Simulation summary

| crystal | system | theory | remark | C_Q(²H) [MHz] | EFG asymmetry parameter η |
|---|---|---|---|---|---|
| amorphous In-Ga-Zn-O (In:Ga:Zn = 10:1:1) | H atom (neighbours Ga at 1.66 Å (which has 4 O), In at 2.10 Å (5 O); nearest O at 2.65 and 2.70 Å) at an O vacancy holding two H (charge +2; as one H on metal and a hydroxyl; the missing O was bonded to 3 In and 1 Ga; nearest metals Ga at 1.8 Å, In at 2.2 Å, In at 2.5 Å, In at 2.8 Å and In at 3.6 Å) | r²SCAN | such values missed their lab check, which had only other elements; a learned potential made the glass; includes a lasting rearrangement of the glass | 0.065 | 0.12 |